Simulation summary

| Formula | Symmetry | Functional | Remark | Energy of formation [eV per atom] |
|---|---|---|---|---|
| Mn4AuAl5 | P4/mmm | r²SCAN | doubtful | -0.31 |